Within Stillinger-Weber (force field), ordered HgSe0.5Te0.5 [P-4m2] is found to have a bulk modulus K of 46 GPa.
Within DFT-PBEsol, tungsten triselenide (WSe3) [Pm-3m] is found to have a density of states N(E) averaged over approximately EF ± 0.2 eV of 0.684 states/eV per atom, an avg. Fermi velocity vF of 5.986 10⁵ m/s, a Hill shear modulus of 31.59 GPa, an isotropic Young's modulus in the Voigt–Reuss–Hill (VRH) scheme of 84.21 GPa, an elastic stiffness c11 of 188.7 GPa and an elastic stiffness c12 of 31.54 GPa.
Within DFT (LDA), ordered Si0.5Ge0.25Sn0.25 [Pmm2] (+1% biaxial strain in the (001) plane) is found to have a cell volume per atom of 23.6 Å³/atom.
A freestanding sheet of ordered AsSeBr0.25Cl0.25I0.5 was studied in DFT-PBEsol, where its valence band maximum below the vacuum level equals 5.36 eV.
Within DFT-PBEsol, AgAlTe2 [P-3m1] (+3% biaxial strain in the (0001) plane, other dimensions held) (remark: without LO-TO splitting) is found to have a highest Γ-point phonon frequency of 259 1/cm.
Within DFT-PBE, hafnium titanium silicide (HfTi2Si2) [I4/mmm] (-1.2% biaxial strain in the (110) plane) is found to have a cell volume per atom of 16.3 Å³/atom.
Within PET-OMat-S (machine-learned potential), zinc-blende gallium bismuthide (-0.8% uniaxial strain along [001]) is found to have a strain energy per atom of 0.130 meV atom⁻¹ and a uniaxial stress σ (positive in tension) of -0.209 GPa.
Within DFT (LDA), Ga7P6As [R3m] is found to have a calculated band gap of 1.17 eV.
Within DFT-PBEsol, tin (Sn) [P4/nmm] (+2% uniaxial strain along [001]) is found to have a density of states N(E) averaged over approximately EF ± 0.4 eV of 0.515 states/eV per atom, a maximum zone-centre vibrational frequency of the computational cell of 106.5 1/cm, a strain energy per atom of 12.00 meV atom⁻¹ and a uniaxial stress σ (positive in tension) of -2.460 GPa.
potassium gallium selenide (K3GaSe3) [P2_1/c] was studied in DFT (r2SCAN), where its calculated smallest valence-to-conduction band gap at the same k-point equals 2.670 eV.
Within revPBE+SOC, palladium (Pd) [Fm-3m] (+1% biaxial strain in the (001) plane) is found to have a calculated band gap of 0.00 eV. Experimentally, unstrained Pd (Fm-3m) has a band gap of 0 eV (a metal, no gap).
Within GFN1-xTB (tight binding), Ga8P5As3 [Pm] (+0.5% biaxial strain in the (100) plane) is found to have a strain energy per atom of 0.472 meV atom⁻¹ and an avg. in-plane stress (+ = tension) of 0.651 GPa.